Computed values

Q: What does r²SCAN+rVV10 give for amorphous indium-germanium-tellurium-selenium (13 at.% In, 10 at.% Ge, 16 at.% Te and 61 at.% Se) (remark: a learned potential made the glass)?
A: The mass density is 4.92 g cm⁻³.

Task: estimate the DFT-HSE06 result for the point defect Cu_Si in a-La₂Si₂O₇ (remark: this method missed its lab check; a learned potential made the glass).
Answer: σ[ε_vert(0→-1) − E_VBM] over sites 1.17 eV, σ[ε_vert(-1→-2) − E_VBM] over sites 0.32 eV, σ[ε_vert(-2→-1) − E_VBM] over sites 0.30 eV, σ[ε_vert(-2→-3) − E_VBM] over sites 0.28 eV and σ[ε_vert(-3→-2) − E_VBM] over sites 0.31 eV

Task: estimate the DFT-r2SCAN result for the point defect Hf_Al in a-Al₂SiO₅ (mean over sites, Fermi level at the valence band's top, against hcp Hf and fcc Al) (remark: the same calculation in HSE06 failed its lab check; a learned potential made the glass).
Answer: ΔEf (charge state +1) -2.38 eV, ΔEf (charge state 0) 1.44 eV and ΔEf (charge state -1) 5.11 eV

Q: What does r²SCAN+rVV10 give for a-Al₂₂Zr₉.₈Sc₉O₄₅.₆N₁₃.₆ (remark: a learned potential made the glass)?
A: The mass density is 4.000 g cm⁻³, the elastic modulus is 152.387 GPa, the mean cationic coordination number ⟨CN⟩ is 5.132, the bond length (mean) is 1.996 Å and the energy of formation from the elements is -2.961 eV atom⁻¹.

Task: estimate the r²SCAN+rVV10 result for a-B-Li-Al-O (cation ratio B:Li:Al = 57:35:8) (remark: a learned potential made the glass).
Answer: Born effective charge averaged over Al atoms 2.67 e, Born effective charge averaged over B atoms 2.15 e, Born effective charge averaged over Li atoms 1.06 e and Born effective charge averaged over O atoms -1.58 e

Task: estimate the r²SCAN+rVV10 result for a-SiB₀.₅N₁.₈₃₃ (mass density 2.854 g cm⁻³) (remark: a learned potential made the glass; this method failed its lab check; its conductivities tend to be low).
Answer: Allen–Feldman thermal conductivity κAF at T = 100 K 0.489 W/(m·K), Allen–Feldman thermal conductivity κAF at T = 150 K 0.817 W/(m·K), Allen–Feldman thermal conductivity κAF at T = 200 K 1.08 W/(m·K), Allen–Feldman thermal conductivity κAF at T = 250 K 1.28 W/(m·K), Allen–Feldman thermal conductivity κAF at T = 400 K 1.64 W/(m·K) and Allen–Feldman thermal conductivity κAF at T = 500 K 1.77 W/(m·K)

Task: estimate the r²SCAN with HSE06's shift result for a-Si-Al-P-O (cation ratio Si:Al:P = 51:28:21) (remark: a learned potential made the glass).
Answer: computed Tauc gap energy ET 7.137 eV and refractive index at 633 nm 1.479

Task: estimate the r²SCAN+rVV10 result for amorphous arsenic-selenium-sulfur (21 at.% As, 67 at.% Se and 12 at.% S) (remark: a learned potential made the glass).
Answer: mass density 4.049 g cm⁻³, elastic modulus 12.371 GPa, average coordination number 2.213, bond length (mean) 2.364 Å and energy of formation from the elements 0.027 eV atom⁻¹

Q: What does r²SCAN+rVV10 give for amorphous Si66Ti25Sr9 oxide (remark: a learned potential made the glass; this method failed its lab check; its conductivities tend to be low)?
A: The Allen–Feldman thermal conductivity κAF at T = 600 K is 1.01 W/(m·K).

Q: What does DFT-HSE06 give for the point defect Niᵢ in a-InGaZnO₄ (mean over sites) (remark: this method missed its lab check; a learned potential made the glass; often inside a band)?
A: The vertical (Franck–Condon) +2 → +3 transition level above the VBM is -0.57 eV and the energy separation from the vertical +2 → +3 level up to the conduction band edge is 3.22 eV.

Q: What does DFT-r2SCAN give for the point defect V_O in a-SnO₂ (mean over sites) (remark: the same calculation in HSE06 failed its lab check; a learned potential made the glass)?
A: The (+2/0) level relative to the valence band maximum is 1.61 eV.

Task: estimate the r²SCAN+rVV10 result for a-Zn-In-W-O (cation ratio Zn:In:W = 74:13:13) (remark: a learned potential made the glass).
Answer: Born effective charge averaged over In atoms 3.28 e, Born effective charge averaged over O atoms -2.05 e, Born effective charge averaged over W atoms 5.38 e and Born effective charge averaged over Zn atoms 2.16 e